DFT results

Crystal, Space group, Case, Functional, Result
Ag2Zn2In2Te3Se3, P1, -, DFT-r2SCAN, ΔE_f -0.51 eV per atom
CuCd2GaSe4, I-4, (110) plane strained biaxially by -2.4%, DFT-HSE06, calculated energy band gap 1.21 eV
Ca2PbSb2, Immm, -, DFT-PBEsol, lowest optical-branch frequency at the BZ center (negative for an imaginary mode) 53.13 cm-1
CaClAt, P4/nmm, -, PET-MAD-S 1.6+D3(BJ) (machine-learned potential), cell volume per atom 30.1 Å^3/atom
Y4SeS5, P-1, -, PET-OMat-S (machine-learned potential), polycrystalline shear modulus in the Voigt-Reuss-Hill approximation 30.21 GPa; modulus of elasticity (Hill average) 75.46 GPa; ω_max(Γ) of the simulation cell 297.9 cm-1; Y2Se3–Y2S3 mixing energy (C2/c endmembers as reference) -3.833 meV atom⁻¹; Poisson's ratio ν_H in the Hill approximation 0.249; polycrystalline longitudinal sound velocity 4.934 km s⁻¹
CuAgZnSiSTe3, P1, (001) plane strained biaxially by +1.6%, DFT-r2SCAN, lowest optical-branch frequency at the BZ center (negative for an imaginary mode) 44.65 cm-1
SrP4, P21/c, -, DFT-r2SCAN, "mass per unit volume 2.760 g/cc; avg. NN distance r_NN 2.334 Å; a-axis length 6.074 Å; lattice constant b 5.330 Å; c-axis lattice parameter 7.936 Å; ∠(a, c) of the conventional cell 97.85 °"
V2MoO8, Cmm2, -, DD-r²SCANH, calculated energy band gap 2.63 eV